First-principles data

Formula, Space group, Case, Theory, ΔEf [eV]
monoclinic Ti5Nb3C4, Cm, "neutral B_i defect, 24 atoms per supercell, pure elements as reference", MACE-MPA-0 (machine-learned potential), -0.91